{"formula": "Li2Ba2SrCaSi2N6", "sg": "Cc", "xc": "DD-r2SCANH with spin-orbit coupling", "calculated bandgap [eV]": 3.3}
{"formula": "Co3WN4", "sg": "Pmn21", "xc": "DFT-r2SCAN", "calculated bandgap [eV]": 0.3}
{"formula": "K2Cd2AsI3", "sg": "P-4m2", "xc": "DFT-HSE06", "calculated bandgap [eV]": 1.8}
{"formula": "Mg23RuMo8O48", "sg": "R3", "xc": "DFT-HSE06", "calculated bandgap [eV]": 2.0}
{"formula": "NaSb2F9", "sg": "P3c1", "xc": "DFT-HSE06", "calculated bandgap [eV]": 5.7}
{"formula": "Zr3GeO7", "sg": "C2/c", "case": "start: r²SCAN", "xc": "GW (G0W0@r2SCAN)", "calculated bandgap [eV]": 4.2}
{"formula": "AgScHfSe4", "sg": "Imma", "xc": "DFT-HSE06", "calculated bandgap [eV]": 1.1}
{"formula": "Nd8TaO4(AsO4)7", "sg": "P1", "xc": "DFT-HSE06", "remark": "4f levels left out", "calculated bandgap [eV]": 6.1}
{"formula": "Ba3SnS5", "sg": "I4/mcm", "xc": "DFT-r2SCAN", "calculated bandgap [eV]": 2.1}
{"formula": "Sc3AsSe3", "sg": "Pm-3m", "xc": "r2SCAN+rVV10", "calculated bandgap [eV]": 0.0}
{"formula": "Li3CuS2", "sg": "P4_2/mcm", "xc": "DFT-HSE06", "calculated bandgap [eV]": 3.1}
{"formula": "CdAlSbSe", "sg": "R3m", "xc": "an optimally tuned hybrid with spin-orbit coupling", "calculated bandgap [eV]": 1.3}
{"formula": "BaLaBeO3F", "sg": "P-6m2", "xc": "DFT-HSE06", "calculated bandgap [eV]": 3.9}
{"formula": "Rb2HfO2(O2)", "sg": "C2/c", "xc": "an optimally tuned hybrid with spin-orbit coupling", "calculated bandgap [eV]": 7.4}
{"formula": "KBiTiO4", "sg": "P2_1/c", "xc": "DFT-HSE06", "calculated bandgap [eV]": 3.8}
{"formula": "Pr3IrTe4", "sg": "Cc", "xc": "DFT-HSE06", "remark": "4f levels left out", "calculated bandgap [eV]": 0.9}